First-principles data

Crystal & Space group & Method & Mean atomic volume [Å³/atom] \\
\hline
LaY$_2$O$_4$ & Cmcm, No. 63 & HSE & 14.7 \\